Calculated properties

AlIn3P4 (space group P-43m), neutral Al-on-In antisite, 32-atom cell, from the pure elements by RPBE (remark: doubtful: it includes the strain energy of another functional's geometry) -> E_form -1.07 eV